a Si dangling bond (backed by two Si and one O) near the interface of La-doped HfO2/SiO2 on Si(001), 0.5 Å into the Si from interface 1, the upper (001) face of Si against SiO2 / DFT-HSE06 (remark: one site in one model; this method missed its lab check) / isotropic Si-29 hyperfine coupling of the atom with the most spin (charge state 0): -461.4 MHz
missing O atom near the interface of a Si2N2O film on Si(001), d = 2.8 Å from interface 2 into a-Si2N2O, local coordination 2 × Si / DFT-HSE06 (remark: one site in one model; this method missed its lab check) / isotropic Si-29 hyperfine coupling of the atom with the most spin (charge state +1): -842.4 MHz
Si dangling bond backed by two C and one N near the nitrided SiO2/4H-SiC(11-20) interface, 0.7 Å from interface 1, 4H-SiC side / DFT-HSE06 (remark: one site in one model; this method missed its lab check) / isotropic Si-29 hyperfine coupling of the atom with the most spin (charge state 0): -701.7 MHz
N vacancy close to the interface between SiO2 and the underlying Si3N4, d = 5.0 Å from interface 2 into a-Si3N4, local coordination 3 × Si / DFT-HSE06 (remark: one site in one model; this method missed its lab check) / isotropic Si-29 hyperfine coupling of the atom with the most spin (charge state -2): -379.6 MHz
V_O near the a-Al2O3/a-SiO2 interface, site in the amorphous Al2O3 film, 0.6 Å off interface 1, bonds to 1 aluminum and 1 silicon / DFT-HSE06 (remark: one site in one model; this method missed its lab check) / isotropic Si-29 hyperfine coupling of the atom with the most spin (charge state +1): -904.5 MHz
Si_3≡Si• defect near the interface of the Hf0.5Zr0.5O2/SiO2/Si(001) stack, interface 4 (lower Si(001) face in contact with SiO2), 0.7 Å into the Si / DFT-HSE06 (remark: one site in one model; this method missed its lab check) / isotropic Si-29 hyperfine coupling of the atom with the most spin (charge state 0): -261.3 MHz
O vacancy with added H near the amorphous SiO2/amorphous InGaZnO4 interface, d_int = 5.6 Å (in a-SiO2, from interface #1) / DFT-HSE06 (remark: one site in one model; the passivant doesn't stay bonded at the defect; its depth differs with its charge; this method missed its lab check) / isotropic Si-29 hyperfine coupling of the atom with the most spin (charge state +2): -1203.9 MHz
O vacancy near the monoclinic-HfO2(001)/amorphous-SiO2 interface, d = 6.2 Å from interface 2 into a-SiO2, local coordination 2 × Si / DFT-HSE06 (remark: one site in one model; this method missed its lab check) / isotropic Si-29 hyperfine coupling of the atom with the most spin (charge state +1): -1145.4 MHz
dangling bond on a Si atom bound to one other Si and two O atoms in the vicinity of the SiO2 interface on (110) Si0.75Ge0.25 pseudomorphic to Si, d_int = 1.4 Å (in a-SiO2, from interface #1) / DFT-HSE06 (remark: one site in one model; this method missed its lab check) / isotropic Si-29 hyperfine coupling of the atom with the most spin (charge state 0): -709.2 MHz
missing O atom near the interface of a Si4O5N2 film on Si(001), d = 4.3 Å from interface 1 into a-Si4O5N2, local coordination 2 × Si / DFT-HSE06 (remark: one site in one model; this method missed its lab check) / isotropic Si-29 hyperfine coupling of the atom with the most spin (charge state +1): -1085.4 MHz
interstitial hydrogen near the Si3N4/Si(001) heterointerface, 0.5 Å into Si, measured from interface 1, 1 N bonds (q = +1), 2 Si bonds (q = -1) / DFT-HSE06 (remark: one site in one model; the H stays a proton, with its electrons on the stack's own atoms; this method missed its lab check) / isotropic Si-29 hyperfine coupling of the atom with the most spin (charge state 0): -293.0 MHz
a Si dangling bond (backed by three Si) near the interface of Al2O3/SiO2 on Si(001), 0.5 Å into the Si from interface 1, the upper (001) face of Si against SiO2 / DFT-HSE06 (remark: one site in one model; this method missed its lab check) / isotropic Si-29 hyperfine coupling of the atom with the most spin (charge state 0): -279.8 MHz
Si vacancy near the heterointerface of Si0.75Ge0.25 coherently grown on Si(001), 0.7 Å into the Si from interface 1, at a site bonded to 4 Si / DFT-HSE06 (remark: one site in one model; this method missed its lab check) / isotropic Si-29 hyperfine coupling of the atom with the most spin (charge state -1): -365.5 MHz
unsaturated bond on a Si atom bonded to three other Si atoms, close to the interface of HfO2 on Si(001), interface 2 (lower Si(001) face in contact with HfO2), 0.7 Å into the Si / DFT-HSE06 (remark: one site in one model; this method missed its lab check) / isotropic Si-29 hyperfine coupling of the atom with the most spin (charge state 0): -123.8 MHz
regular Si-Si bond with added 2 H near the interface of nitrided SiO2 on Si(001), d_int = 1.2 Å (in Si, from interface #1) / DFT-HSE06 (remark: one site in one model; this method missed its lab check) / isotropic Si-29 hyperfine coupling of the atom with the most spin (charge state +1): -256.6 MHz
N vacancy near the interface of Si3N4 deposited on the polar faces of GaN, GaN(0001)/a-Si3N4, Ga face, interface 1, 5.1 Å into a-Si3N4, site coordinated by 3 Si / DFT-HSE06 (remark: one site in one model; this method missed its lab check) / isotropic Si-29 hyperfine coupling of the atom with the most spin (charge state 0): -589.8 MHz